DFT results

When Y8Si3Te4Se (space group R-3m) is calculated with HSE, the density of states within about 0.4 eV of the Fermi energy is 0.244 states/eV per atom. We ran TM on AuIn (space group P63/mmc) and found that its density of states within about 0.4 eV of the Fermi energy is 0.404 states/eV per atom.